Calculations on ordered Mg0.5Cd0.25Zn0.25Se (space group Cm) with DFT (LDA) yield a hole mass (harmonic mean over directions) of 0.351 m_e.
Calculations on Sr3Pb5O8 (space group Cm) with r²SCAN+rVV10 yield a hole mass (harmonic mean over directions) of 0.549 m_e.
Calculations on AuRhGeS4 (space group Imma) with DFT (PBEsol) yield a hole mass (harmonic mean over directions) of 0.557 m_e.
With MN12-L, we obtain for CsLiCdO2 (space group C2/m) (remark: doubtful) a hole mass (harmonic mean over directions) of 2.371 m_e.
With r²SCAN+D3(BJ), we obtain for a two-dimensional structure of CaMgP2Se6 (space group R3) (3-layer) a hole mass (harmonic mean over directions) of 0.850 m_e.
With DFT (PBEsol), we obtain for RaAg2SnS4 (space group I222) a hole mass (harmonic mean over directions) of 0.409 m_e, a shear modulus (Hill average) of 14.85 GPa, a Young's modulus (Hill average) of 39.22 GPa, a Poisson's ratio (Hill average) of 0.320 and a longitudinal speed of sound in a polycrystal of 3.148 km/s.
With DFT (PBEsol), we obtain for Be3HgSe4 (space group P-43m) a hole mass (harmonic mean over directions) of 0.361 m_e and an energy of mixing from HgSe and BeSe in the F-43m structure of 82.29 meV/atom.
With GLLB-SC, we obtain for KNbO3 (potassium niobate) (space group Amm2) (remark: doubtful) a hole mass (harmonic mean over directions) of 1.965 m_e.
Calculations on a two-dimensional structure of AuGaTe2 (space group Ibam) (2-layer) with r²SCAN+D3(BJ) yield a hole mass (harmonic mean over directions) of 0.235 m_e.
With r²SCAN+rVV10, we obtain for CsTiSe2 (space group C2/c) (remark: doubtful) a hole mass (harmonic mean over directions) of 3.791 m_e.
With DFT (LDA), we obtain for Cs4Au2Cu2TeSe2S (space group P1) (remark: doubtful) a hole mass (harmonic mean over directions) of 0.455 m_e.
With r²SCAN+D3(BJ), we obtain for Ga2Se5 (space group C2/m) a hole mass (harmonic mean over directions) of 0.730 m_e.
Calculations on Cs3RbCa2H8 (space group Amm2) with DFT (r2SCAN) yield a hole mass (harmonic mean over directions) of 1.247 m_e and an energy of mixing from Cs2CaH4 and Rb2CaH4 in the I4/mmm structure of 2.682 meV/atom.
Calculations on ordered ZnSn0.5Ge0.5O3 (space group R3) with v2-sregTM yield a hole mass (harmonic mean over directions) of 2.638 m_e.
With DFT (LDA), we obtain for Ba3NF3 (space group P21/m) a hole mass (harmonic mean over directions) of 2.948 m_e.
With DFT (LDA), we obtain for Na2TiTeO6 (space group R-3) a hole mass (harmonic mean over directions) of 2.216 m_e.
Calculations on As2OS2 (space group C2/m) with DFT (LDA) (remark: doubtful) yield a hole mass (harmonic mean over directions) of 0.875 m_e.
With DFT (PBEsol), we obtain for CdSbAsO5 (space group P-1) a hole mass (harmonic mean over directions) of 1.735 m_e and a median energy of the optical transitions of 6.775 eV.
Calculations on TlBO3 (space group R-3c) with mBJ yield a hole mass (harmonic mean over directions) of 1.528 m_e.
In the lab, CdSiP2 (I-42d) shows a hole mass of 0.7 m_e (chalcopyrite). Calculations on cadmium silicon phosphide chalcopyrite with vdW-DF-cx yield a hole mass (harmonic mean over directions) of 0.271 m_e.
With r²SCAN+D3(BJ)-ATM, we obtain for Pd3V2S8 (space group P-3m1) a hole mass (harmonic mean over directions) of 1.134 m_e.
With rVV10, we obtain for a two-dimensional structure of ordered MoSe0.5Te1.5 (space group P2/m) (1-layer slab) a hole mass (harmonic mean over directions) of 0.743 m_e.
With mTASK, we obtain for PuBr3-type neodymium bromide (remark: doubtful: differences from other cells or methods may come from unequal k-meshes, smearings or other settings) a hole mass (harmonic mean over directions) of 0.706 m_e.
Calculations on Fr3OI (space group P6_3/mmc) with LDA (VWN) (remark: doubtful) yield a hole mass (harmonic mean over directions) of 1.568 m_e.
With DFT (LDA), we obtain for ordered RbLiSe0.25S0.25Te0.5 (space group I4mm) a hole mass (harmonic mean over directions) of 0.784 m_e, a shear modulus (Hill average) of 15.43 GPa, a Young's modulus (Hill average) of 38.72 GPa, a highest zone-centre vibration of the computed cell of 398.3 cm⁻¹, a Poisson's ratio (Hill average) of 0.255 and a longitudinal speed of sound in a polycrystal of 3.498 km/s.
Calculations on Ba4SrMg3Si4 (space group Pm) with DFT (r2SCAN) (remark: doubtful: the gap is so narrow that the bands may be inverted) yield a hole mass (harmonic mean over directions) of 0.762 m_e.
Calculations on InSb2S4F (space group C2/m) with DFT (LDA) yield a hole mass (harmonic mean over directions) of 0.909 m_e.
With DFT (r2SCAN), we obtain for ordered Fr4HgAs0.5P1.5 (space group Pm) (remark: doubtful) a hole mass (harmonic mean over directions) of 1.010 m_e.
With TASK, we obtain for CaSn2Te3 (space group P-3m1) a hole mass (harmonic mean over directions) of 0.138 m_e.
With DFT (PBEsol), we obtain for SrBiCuS2Te (space group Cmcm) a hole mass (harmonic mean over directions) of 0.749 m_e.
Calculations on RbAgS3 (space group C2/c) with TASK yield a hole mass (harmonic mean over directions) of 3.515 m_e.
Calculations on Hg2TeO4 (space group P2/c) with mBJ yield a hole mass (harmonic mean over directions) of 0.904 m_e.